Computed values

At the r2SCAN level, an excess Zn atom in non-crystalline Zn₂SiO₄ (q = +2, ensemble mean over amorphous models, lowest-energy site in each) (remark: this method missed its lab check; a learned potential made the glass) shows a nearest-neighbour distance from Zn of 1.94 Å.